Computed values

crystal & space group & functional & remark & result \\
\hline
Au$_{2}$CaSr & Fm$\bar{3}$m & r2SCAN, for the best-conducting or the mean polarisation & above a zero of ε1 at 2.36 eV that is too damped to count & ħω_p of the lowest plasmon (most conductive polarisation or polarisation average) 10.65 eV \\
tetragonal STl & I4/mcm & r2SCAN+rVV10 & - & net magnetic moment μ 0.00 μ_B/atom \\
FHg$_{2}$O$_{3}$P & P1 & vdW-DF3-opt2 & - & net magnetic moment μ 0.00 μ_B/atom \\
BeORu$_{2}$ & P3m1 & r2SCAN & - & net magnetic moment μ 0.00 μ_B/atom \\